Calculations on gaseous MnI with PBE0-D3(BJ) yield a Mn-I distance (centre to ligand) of 2.593 Å, an intrinsic atomic orbital charge on the central Mn of 0.74 e and a Bader charge on the central Mn of 0.62 e.